Calculated properties

C3H20N4Se10 (Fmm2) (using the C3H20N4S10 cell parameters) was studied in HSE06+D3 (remark: doubtful), where its hole effective mass (harmonic mean over directions) equals 2.743 m_e.
ordered Al0.5Ga0.5Te (P4/nmm) (-1.5% biaxial strain parallel to (001)) was studied in DFT (r2SCAN), where its energy relative to the unstrained structure equals 4.420 meV/atom and its average in-plane stress (σxx + σyy)/2 (tensile > 0) equals -2.054 GPa.
the strontium platinum antimonide Sr2Pt3Sb4 (P-4m2) was studied in WC (remark: doubtful: it includes the strain energy of another functional's geometry), where its E_f equals -0.68 eV/atom.
calcium monotelluride (Pm-3m) (at p = 1.5 GPa) was studied in r²SCAN50, where its calculated direct gap Eg,dir equals 2.407 eV.
the sodium cadmium bromide Na2CdBr4 (Cmmm) was studied in HSE06+BSE, where its binding energy of the first direct exciton equals 0.810 eV, its reflectivity at 589 nm equals 10.89 % and its real part of the complex refractive index at 589 nm equals 1.985.
Within AM05, Si4CSn3 (Pmm2) (remark: doubtful: it includes the strain energy of another functional's geometry) is found to have an E_f of 0.37 eV/atom.
Within hybrid DFT (HSE06), the hafnium vanadium cobalt silicide HfVCoSi2 (I-4m2) is found to have an average DOS within approximately ±0.2 eV of the Fermi level of 0.378 states/eV per atom, a spin polarization ratio near the Fermi energy of 1.86 % and a maximum site-projected spin moment of 2.564 μ_B.
Within DFT (PBEsol), ZnBiAsO5 (P-1) is found to have an E_f of -1.40 eV/atom.